An O atom (neighbours In at 2.09 Å (which has 5 O), In at 2.16 Å (6 O), In at 2.19 Å (6 O), In at 2.38 Å (5 O)) in amorphous In-Ga-Zn oxide (In:Ga:Zn = 10:1:1) (defect-free, quenched sample 4, 1 eV broadening, energy scale calibrated to ZnO's measured peak) was studied in r2SCAN with a full core hole (remark: such values missed their lab check; a learned potential made the glass), where its photon energy at which the O K-edge absorption cross section first reaches 0.25 Mb equals 531.86 eV, its center of mass of the O K-edge XAS spectrum between 528 and 548 eV equals 538.08 eV, its O K-edge XAS peak position (1st of 2 peaks) equals 533.5 eV and its E_peak (O K-edge XAS, 2nd of 2 peaks) equals 539.1 eV.

Within a mean-field microkinetic model on optB88-vdW//rev-vdW-DF2 (worse than guessing on published processes), Ru-on-Ru(0001) thermal ALD (Ru(PhEt)(chd) → H2O) (doses: 10 Pa for 2 s then 100 Pa for 10 s, with 5 s purges, PhEt: ethylbenzene, chd: 1,3-cyclohexadiene) (remark: this model missed its lab check; the model has no sink for the precursor's carbon, so any that stays limits growth; the window has gaps; near this end, deposition starts late, within 200 more cycles; near this end, the cycles swing, perhaps falsely, and their mean is taken) is found to have a T_min of the ALD window (scan range 50–400 °C) of 325 °C.

Within LAK on r2SCAN geometries, an In atom (neighbours O at 2.09, 2.12, 2.16, 2.19 and 2.29 Å; nearest metal Ga at 3.05 Å; 5.21 Å from the defect) at an O vacancy holding one H (charge 0; as H on metal; the missing O was bonded to 3 Ga; nearest metals Ga at 1.8 Å, Ga at 2.0 Å, Ga at 2.7 Å, Ga at 3.1 Å and Ga at 3.4 Å) in amorphous indium-gallium oxide (1:5 In:Ga) (remark: not checked against measurements; a learned potential made the glass; the isotropic part lacks core polarization; this form is never the stable one in HSE06) is found to have an isotropic hyperfine parameter a for In-115 of 54.8 MHz, a principal value of A(¹¹⁵In) with the smallest magnitude of 54.0 MHz, a middle eigenvalue of the In-115 hyperfine matrix (ordered by magnitude) of 54.2 MHz and a principal value of A(¹¹⁵In) with the largest magnitude of 56.2 MHz.

Within PBEsol (partly with r2SCAN force constants) + T-matrix and Boltzmann transport, Ga-site Hf in monoclinic Ga2O3 (octahedral Ga site, +1 charge state, free-carrier scattering neglected, defect concentration 1×10²⁰ cm⁻³, directionally averaged) (remark: the same calculation in r2SCAN missed its lab check on dopants that give free carriers; the defect's scattering is probably a little low; probably a little high, from the phonon mesh) is found to have a relative decrease in lattice thermal conductivity κ_L at room temperature of 22 % and an increase in inverse thermal conductivity at room temperature of 16 m K/kW.

Within r²SCAN, a Zn atom (bonded to 4 O; 3.44 Å from the defect) at interstitial H (charge +1; as a hydroxyl; nearest metals Zn at 2.4 Å, Zn at 2.6 Å, Zn at 2.6 Å, Zn at 3.0 Å and Ga at 3.0 Å) in amorphous gallium-zinc oxide (1:5 Ga:Zn) (remark: such values missed their lab check; a learned potential made the glass) is found to have a ⁶⁷Zn NMR quadrupolar coupling parameter C_Q of 25.5 MHz and an asymmetry parameter of the nuclear quadrupole interaction of 0.04.

Within a mean-field microkinetic model on optB88-vdW//rev-vdW-DF2 (worse than guessing on published processes), the RuF5/SiH4 thermal ALD process for RuSi on Ru/Si-terminated RuSi(110) (CsCl structure) (doses: 10 Pa for 2 s then 100 Pa for 10 s, with 5 s purges) (remark: this model missed its lab check; some by-products' volatility is assumed; saturation is unsure, as dense layers rebuild the surface; self-limited growth, off the film's composition; the amount may depend on the film's assumed reach; the outcome rests on a by-product's vapour pressure, which is very unsure) is found to have a net Ru deposition per ALD cycle at 200 °C of 19 atoms/nm² and a net Si deposition per ALD cycle at 200 °C of 28 atoms/nm².

The (111) CTB in GaSb (F-43m) (rotational twin, 3% compressive strain normal to the plane, including the work against the corresponding constant stress) was studied in HSE06 on r2SCAN geometries, where its potential energy offset for electrons across the fault, cation-face side minus anion-face side equals -0.007 eV.

Within rev-vdW-DF2//r2SCAN+rVV10, the reaction C4H9S* → C4H9* + S* at a full inhibitor layer of butanethiol (bound by BuSH → C4H9S* + ½ H2; 6.1 per nm²) on clean (111) surface of copper (supercell area of 1.48 nm²) (remark: r2SCAN+rVV10 missed its lab check on layers' densities and losses; the products may lie far above their lowest places) is found to have a ΔE_rxn to the adsorbed products of 1.29 eV.

Ce-site Mo in ceria (CeO2) was studied in DD-RSH-CAM (remark: less sure for a partly filled d or f shell; r2SCAN misplaces the host's 4f levels), where its ε(2+/0) − E_v equals 3.47 eV and its E_c − ε(2+/0) equals 1.67 eV.

the gas-phase dissociative ionization e⁻ + Ru(CO)4(SMe2) → Ru(CO)3(SMe2) + CO⁺ + 2 e⁻ was studied in B2GP-PLYP-D3(BJ)//ωB97X-D3(BJ) (remark: not checked against measurements), where its reaction threshold energy from thermochemistry at 0 K equals 15.29 eV.

Within HSE, Na_i diffusion in fluorite CaF2 (path: the lowest for long-range travel, charge +1) (remark: not checked against measurements) is found to have an activation barrier for hopping of 2.42 eV, a ΔV_m (> 0 if the migration barrier rises under compression) of 10.9 Å^3, a biaxial strain sensitivity of the activation energy for migration, (001) plane, tension positive, signed minimum over orientations of -88 meV/%, a strain derivative of the migration barrier for biaxial strain in the (001) plane (tensile positive), maximum over orientations of -82 meV/%, a lowest (signed) strain coefficient of the migration energy among orientations, under uniaxial tension along [110] of -60 meV/% and a maximum strain derivative of the migration barrier over orientations, uniaxial stress along [110] (tensile strain positive) of 18 meV/%.

rutile-structured TiO2 with In-for-Ti and Cl-for-O substitutions (2 and 2, respectively, per 8-f.u. supercell) (lowest arrangement found, stress-free, space group Imma, the ideal rutile cell's axes a ≤ b) was studied in GGA-PBEsol (remark: not checked against measurements), where its lattice parameter along the a axis equals 4.844 Å, its b equals 4.844 Å, its c-axis lattice constant equals 3.102 Å, its V per formula unit equals 36.13 Å^3 and its largest cell-angle deviation Δθ_max from 90° equals 6.8 deg.

Within HSE, BaMg2Si2 (I4/mmm) (r2SCAN structure) is found to have a product of bulk resistivity and electron mean free path for current along a, with constant mean free path of 66.3 ×10⁻¹⁶ Ω m², a (ρ₀λ)_c, constant mean free path of 94.1 ×10⁻¹⁶ Ω m² and a resistivity-mean free path product ρλ in the constant-λ approximation (from the orientationally averaged conductivity) of 73.5 ×10⁻¹⁶ Ω m².

a coherently strained Cu film on clean W-terminated WC(0001) was studied in GGA-PBEsol (remark: the same calculation in r2SCAN+rVV10 missed its lab check on wetting), where its energy cost per film atom of growing monolayer 1 from strain-free bulk metal (negative when wetting is favoured) equals -0.15 eV, its per-atom energy of added monolayer 2 with the unstrained bulk metal as zero equals 0.11 eV, its per-atom energy of added monolayer 3 with the unstrained bulk metal as zero equals 0.29 eV, its Δγ for the first monolayer, bulk-metal reference equals -0.34 J m⁻² and its adsorption energy per atom of the first monolayer, free-atom reference (positive = exothermic) equals 4.23 eV.

Within r²SCAN, wurtzite Ga0.75Sc0.25N with In on 12.5% of the cation sites (stress-free, one quasi-random Ga30Sc12In6N48 cell) (remark: not checked against measurements) is found to have a cell parameter a of 3.316 Å and a c-axis lattice parameter of 5.276 Å.

Within transition-state theory on optB88-vdW//r2SCAN+rVV10, the reaction Hf(NMe2)4 → C8H23HfN4* + H* (by C-H scission; Hf(NMe2)4 = tetrakis(dimethylamido)hafnium) at a full inhibitor layer of benzaldehyde (bound by benzaldehyde → C7H5O* + ½ H2; 2.0 per nm²), less one molecule per cell, on clean (110) surface of tungsten (A = 1.48 nm², P = 10 Pa) (remark: not checked against measurements; with estimated vibrations) is found to have a log10(net TOF / s⁻¹) at 150 °C, without competing reactions of 3.6, a log10(net TOF / s⁻¹) at 250 °C, without competing reactions of 4.0 and a log10(net TOF / s⁻¹) at 350 °C, without competing reactions of 3.2.

gaseous Rh(chd) (name: (1,3-cyclohexadiene)rhodium) was studied in binary-encounter-Bethe (BEB) theory on Hartree-Fock orbitals with an ωB97M-V threshold (remark: not checked against measurements; Hartree-Fock's electronic state may differ from DFT's), where its total cross section for ionization by electron impact at 50 eV equals 19.8 Å², its total cross section for ionization by electron impact at 70 eV equals 20.7 Å², its total cross section for ionization by electron impact at 100 eV equals 20.2 Å², its total cross section for ionization by electron impact at 200 eV equals 16.1 Å², its total cross section for ionization by electron impact at 500 eV equals 9.53 Å² and its total cross section for ionization by electron impact at 1000 eV equals 5.80 Å².

the reaction CHC(O)CCO* → CHC(C)O* + CO* on Ir(211) was studied in harmonic transition-state theory on RPBE//rev-vdW-DF2, where its log10 of the rate constant of the forward reaction in s⁻¹ at 200 °C equals 9.0, its log10 of the rate constant of the forward reaction in s⁻¹ at 300 °C equals 9.8, its log10 of the rate constant of the forward reaction in s⁻¹ at 400 °C equals 10.3 and its 300 °C reverse rate constant per site at unit coverages, log10(k/s⁻¹) equals -8.8.

Within LAK on r2SCAN geometries, 4H-SiC (space group P6₃mc) in which P replaces 2.78% of the Si atoms (1.3×10²¹ cm⁻³) (periodic supercell, dopant charge state q = 0, k site next to 4 C, undoped r2SCAN cell parameters, site point group 3m, SOC not included) (remark: not checked against measurements; another form is close in energy, and other methods may prefer it; the Fermi level is uncertain) is found to have a Fermi energy E_F above the conduction-band minimum (CBM) of 0.359 eV.

The reaction O-[C4H12NSi]* + Mo(NMe2)4 → O-Mo(NMe2)3* + [C4H12NSi]NMe2 (Mo(NMe2)4 = tetrakis(dimethylamido)molybdenum) at a full inhibitor layer of bis(dimethylamino)dimethylsilane (bound by SiMe2(NMe2)2 + H* → SiC4H12N* + C2H7N; 1.8 per nm²), less one molecule per cell, on amorphous Al2O3 with 7.2 OH/nm² (A = 1.11 nm², P = 10 Pa) was studied in transition-state theory on optB88-vdW//r2SCAN+rVV10 (remark: not checked against measurements; from a constrained structure, not a true saddle; its electronic state is in doubt; one patch of a glass that a learned potential made; the slab has a lower form; the true top may be higher; with estimated vibrations), where its log10(net TOF / s⁻¹) at 150 °C, without competing reactions equals -18.8, its log10(net TOF / s⁻¹) at 250 °C, without competing reactions equals -16.3 and its log10(net TOF / s⁻¹) at 350 °C, without competing reactions equals -14.6.

Ru substituting for Mo at the (110) stacking fault in MoSi2 (I4/mmm) (rigid-body shift (1/4)[1-11]) was studied in r²SCAN (remark: not checked against measurements), where its E_seg at the site nearest the fault plane, negative for binding equals -0.108 eV.

the saddle point for the gas-phase IrCl3 + H → IrCl2 + HCl abstraction reaction (quartet path) was studied in ωB97X-D3(BJ), where its magnitude of the imaginary vibrational frequency equals 735 1/cm, its bond length d_Ir–H of the additional bond between the two reacting species equals 1.63 Å, its Mayer bond order of the extra iridium–hydrogen bond connecting the two reactant fragments equals 0.63, its Hirshfeld fragment charge (first reactant) equals -0.08 e and its sum of atomic spin populations over the first reactant equals 3.01.

Within GGA-PBEsol, the band of the antisymmetric N-H stretch of hydrogen-bonded NH2 bonded to Hf and Si (one mode per cell) at the reacting site before the step N-HfCl3* + NH3 → N-HfCl2(NH2)* + HCl (earlier: HfCl4 binds at N-H and loses Cl as HCl) on β-Si3N4(0001) with 6.0 NH2 and 6.0 NH per nm² (1.5 nm² cell) is found to have a ⟨d⟩ of the stretching bonds of 1.034 Å.

SiH3SiH2* → SiH3* + SiH2* on the Si-terminated TiSi(210) surface (b < c < a) was studied in RPBE//rev-vdW-DF2, where its activation energy from the adsorbed reactant equals 0.88 eV.